DFT results

* Hf-Nb-Mn-Fe compound HfNbMn3Fe (P6_3mc), (10-10) facet: r2SCAN meta-GGA γ_surf 2.27 J m⁻²